a Si dangling bond (backed by two Si and one O) near the interface of SiO2 on Si0.75Ge0.25(001) strained to Si (0.7 Å into the Si0.75Ge0.25 from interface 2, total charge +1, reaction: Si-F → bare Si + F in a nearby bond) was studied in DFT (r2SCAN) (remark: one path at one site in one model; not checked against measurements), where its FS energy w.r.t. neutral passivated site + h⁺ at E_VBM(Si0.75Ge0.25) equals 1.97 eV.